DFT results

* Cs2TlCl5 (cesium thallium chloride) [#62]: r2SCAN and r2SCAN+rVV10 (remark: has imaginary modes) electronic dielectric constant 3.18, ionic dielectric constant 5.49, RI 1.78, birefringence 0.031, below-bandgap Fresnel reflectance 0.079, α_e 25.7 Å³ per formula unit